Simulation summary

According to r2SCANh, of the electrons alone, at long wavelengths, triclinic Bi4O7 (space group P-1) has a n_max − n_min of 0.136 and a refractive index of 2.365.
According to r2SCANh, of the electrons alone, at long wavelengths, triclinic SrLa2Bi2Mg3O12 (space group P1) has a n_max − n_min of 0.016 and a refractive index of 2.020.
At the r2SCANh, of the electrons alone, at long wavelengths level, Li3Sb2(BO3)3 (space group P21/c) shows a n_max − n_min of 0.154 and a refractive index of 1.843.
According to r2SCAN, of the electrons alone, at long wavelengths, calcium metagermanate wollastonite has a n_max − n_min of 0.026 and a refractive index of 1.721.
At the r2SCAN0, of the electrons alone, at long wavelengths level, K2NiF4-type dicalcium silicate shows a n_max − n_min of 0.000 and a refractive index of 1.797. As measured, Ca2SiO4 (β (larnite), P21/c) has a refractive index of 1.715 (at 589 nm). As measured, Ca2SiO4 (β, P21/c) has a size of the birefringence of 0.016.
According to HSE06, of the electrons alone, at long wavelengths, tetragonal Ag2HgO2 (space group P4_32_12) has a n_max − n_min of 0.254 and a refractive index of 2.353.
At the HSE06, of the electrons alone, at long wavelengths level, willemite-type zinc germanate shows a n_max − n_min of 0.032 and a refractive index of 1.745. Measurements on Zn2GeO4 (R-3) find a refractive index of 1.769 (at 589 nm, middle principal value).
According to r2SCAN, of the electrons alone, at long wavelengths, orthorhombic InGa2N3 (space group Cmc2_1) has a n_max − n_min of 0.031 and a refractive index of 2.477.
According to r2SCANh, of the electrons alone, at long wavelengths, tetragonal CuAlGeSe4 (space group I-4) has a n_max − n_min of 0.045 and a refractive index of 2.702.
According to r2SCANh, of the electrons alone, at long wavelengths, pyrochlore lutetium stannate has a n_max − n_min of 0.000 and a refractive index of 1.970.
At the r2SCAN0, of the electrons alone, at long wavelengths level, monoclinic lutetium hafnate (space group C2/m) shows a n_max − n_min of 0.053 and a refractive index of 1.789.
At the r2SCAN, of the electrons alone, at long wavelengths level, orthorhombic ZrSnO4 (space group Cmmm) shows a n_max − n_min of 0.148 and a refractive index of 2.078.
At the HSE06, of the electrons alone, at long wavelengths level, orthorhombic Sr2La2O5 (space group Cmcm) shows a n_max − n_min of 0.070 and a refractive index of 1.912.
According to HSE06, on the structure from r2SCAN+U, of the electrons alone, at long wavelengths, C-type iron(III) metaphosphate has a n_max − n_min of 0.019 and a refractive index of 1.679.
According to r2SCAN, of the electrons alone, at long wavelengths, orthorhombic Cs2Te3 (space group Cmc2_1) has a n_max − n_min of 1.215 and a refractive index of 2.737.
At the HSE06, of the electrons alone, at long wavelengths level, orthorhombic strontium orthogermanate (space group Pna2_1) shows a n_max − n_min of 0.015 and a refractive index of 1.760.